DFT results

PBE run on LuInGa2O6 (P-3m1), -1% biaxial strain in the (0001) plane finished: computed smallest direct gap = 1.770 eV
PET-OMAD-S+D3(BJ) (machine-learned potential) run on Na2TeCl3Br3 (No. 160) (remark: without LO-TO splitting) finished: highest zone-center phonon = 269 cm⁻¹